DFT results

Calculations on a 2D form of GeAsSe (Pnna) (2 layers) with PBE+D3(BJ) yield a mean distance to the nearest neighbour of 2.412 Å, a height between the outermost atoms of 9.223 Å and a mean spacing of the layers of 5.823 Å.

Calculations on ZrMoTe8 (P422) with DFT-PBE yield a volume of 30.3 Å³ per atom.

Calculations on the (0001) facet of TaMo4 (R-3m) (9.1 Å film) with DFT-PBEsol yield a density of states within about 0.2 eV of the Fermi level of 0.786 states/eV per atom.

Calculations on the (110) facet of B2 NiAl (16.4 Å film) with DFT-PBE yield a mean distance to the nearest neighbour of 2.479 Å, a distance between the film's outermost nuclei of 14.46 Å and a shortest distance between two atoms of 2.420 Å.